First-principles data

When Hf substituting for Zr (site 1 of 3) in Zr5NbC5 (space group C2/m) (1 in 15) is calculated with HSE06 hybrid DFT, the substitutional energy is 0.0 eV. We ran DFT (PBEsol) on a substitutional Zn impurity at the Li site (ZnLi) (site 2 of 3) in TaLi7O6 (space group R3, no. 146) (1 out of 14) and found that its substitutional energy is 3.9 eV. We ran HSE06 hybrid DFT on Cd substituting for Zn (site 2 of 4) in BeZn7Te8 (space group Amm2) (1 in 14) and found that its substitutional energy is 0.1 eV. When a substitutional P impurity at the B site (PB) in Fe4LuB (space group P6/mmm, no. 191) (1 out of 6) is calculated with BEEF-vdW (remark: doubtful: it includes the strain energy of another functional's geometry), the substitutional energy is -0.4 eV. When La substituting for Ca in CaPd4P2 (space group P42/mnm) (1 in 4) is calculated with HSE06 hybrid DFT, the substitutional energy is -1.1 eV. We ran PET-MAD-S 1.6 (machine-learned potential) on Nb substituting for Sc (3-fold site) in Sc3C2Sb (space group P63/mmc) (1 in 18) and found that its substitutional energy is -0.6 eV. We ran r²SCAN+D3(BJ) on a substitutional S impurity at the Po site (SPo) (site 2 of 2) in Cs3PoSe (space group P-6, no. 174) (1 out of 6) and found that its substitutional energy is -0.2 eV. When a substitutional Hg impurity at the Au site (HgAu) in Au2NaK3Sb2 (space group Pm, no. 6) (1 out of 8) is calculated with SevenNet-0+D3(BJ) (machine-learned potential), the substitutional energy is 0.2 eV.